crystal & case & theory & remark & height of Sn above the clean surface's top atoms [Å] & displacement of Sn from the lattice site [Å] & distance from Sn to the nearest Si [Å] & distance from Sn to the nearest Ti [Å] & Bader charge of Sn [e] & largest displacement of a host atom [Å] \\
\hline
substitutional Sn at the Ti site 2.8 Å below the Si/Ti-terminated C54-TiSi2(131) surface & lattice parameters a < b < c & rev-vdW-DF2 & - & -2.73 & 0.12 & 2.72 & 3.00 & 0.15 & 0.76 \\
Si/Ti-terminated Ti5Si3(0001) with one Ti atom 1.1 Å below the surface replaced by Sn & - & rev-vdW-DF2 & metastable, as a structure with a displaced host atom lies over 1 eV lower & -0.81 & 0.32 & 2.62 & 2.94 & -0.03 & 0.21 \\